DFT results

Nb2CuSn (space group P4/mmm)
functional: DFT (r2SCAN)
electric field gradient Vzz at Nb: -5.94 ×10²¹ V/m²
ηQ(Nb): 0.74
modulus of the niobium nuclear quadrupole coupling e²Qq/h: 45.9 MHz
max. NQR freq. (Nb): 7.30 MHz
electric field gradient Vzz at Cu: -4.96 ×10²¹ V/m²
ηQ(Cu): 0.00

Zn2FeSbO6 (space group P2_1/m)
functional: r²SCAN+U
electric field gradient Vzz at Fe: 3.38 ×10²¹ V/m²
ηQ(Fe): 0.82
electric field gradient Vzz at Sb: 17.4 ×10²¹ V/m²
ηQ(Sb): 0.11
modulus of the antimony nuclear quadrupole coupling e²Qq/h: 229 MHz
max. NQR freq. (Sb): 68.5 MHz

CaCoCl4 (space group Cmcm)
functional: r²SCAN+U+rVV10
electric field gradient Vzz at Ca: -1.79 ×10²¹ V/m²
ηQ(Ca): 0.75
modulus of the calcium nuclear quadrupole coupling e²Qq/h: 1.77 MHz
max. NQR freq. (Ca): 0.357 MHz
electric field gradient Vzz at Co: 3.99 ×10²¹ V/m²
ηQ(Co): 0.32

CaYPd2 (space group P4/mmm)
functional: DFT (r2SCAN)
electric field gradient Vzz at Pd: -1.58 ×10²¹ V/m²
ηQ(Pd): 0.10
modulus of the palladium nuclear quadrupole coupling e²Qq/h: 25.2 MHz
max. NQR freq. (Pd): 7.54 MHz

Tl2MgSnS4 (space group I-42m)
functional: r²SCAN+rVV10
electric field gradient Vzz at Tl: -3.11 ×10²¹ V/m²
ηQ(Tl): 0.51
electric field gradient Vzz at Mg: -1.01 ×10²¹ V/m²
ηQ(Mg): 0.00
modulus of the magnesium nuclear quadrupole coupling e²Qq/h: 4.85 MHz
max. NQR freq. (Mg): 1.45 MHz

TaGaAl (space group Cmcm)
functional: DFT (r2SCAN)
electric field gradient Vzz at Ta: -20.4 ×10²¹ V/m²
ηQ(Ta): 0.68
modulus of the tantalum nuclear quadrupole coupling e²Qq/h: 1565 MHz
max. NQR freq. (Ta): 319 MHz
electric field gradient Vzz at Ga: 8.38 ×10²¹ V/m²
ηQ(Ga): 0.48

FeRuRh6 (space group P4/mmm)
functional: DFT (r2SCAN)
electric field gradient Vzz at Fe: -0.50 ×10²¹ V/m²
ηQ(Fe): 0.76
electric field gradient Vzz at Ru: -0.31 ×10²¹ V/m²
ηQ(Ru): 0.39
modulus of the ruthenium nuclear quadrupole coupling e²Qq/h: 3.40 MHz
max. NQR freq. (Ru): 0.992 MHz

BaSr4H10 (space group R-3m)
functional: DFT (r2SCAN)
electric field gradient Vzz at Ba: -1.77 ×10²¹ V/m²
ηQ(Ba): 0.00
modulus of the barium nuclear quadrupole coupling e²Qq/h: 10.1 MHz
max. NQR freq. (Ba): 5.04 MHz

K2Ce(PO4)2 (space group P21/c)
functional: DFT (r2SCAN)
electric field gradient Vzz at Ce: 11.9 ×10²¹ V/m²
ηQ(Ce): 0.88

AcCuZnP2 (space group P3m1)
functional: DFT (r2SCAN)
electric field gradient Vzz at Zn: -1.37 ×10²¹ V/m²
ηQ(Zn): 0.00
modulus of the zinc nuclear quadrupole coupling e²Qq/h: 4.05 MHz
max. NQR freq. (Zn): 1.21 MHz

Ag2ZnGa2 (space group Cmc2_1)
functional: DFT (r2SCAN)
electric field gradient Vzz at Zn: 2.90 ×10²¹ V/m²
ηQ(Zn): 0.37
modulus of the zinc nuclear quadrupole coupling e²Qq/h: 8.56 MHz
max. NQR freq. (Zn): 2.50 MHz

Ag2Cr3NbS8 (space group P222_1)
functional: DFT (r2SCAN)
electric field gradient Vzz at Ag: -4.25 ×10²¹ V/m²
ηQ(Ag): 0.78
electric field gradient Vzz at Nb: -3.85 ×10²¹ V/m²
ηQ(Nb): 0.42
modulus of the niobium nuclear quadrupole coupling e²Qq/h: 29.8 MHz
max. NQR freq. (Nb): 4.90 MHz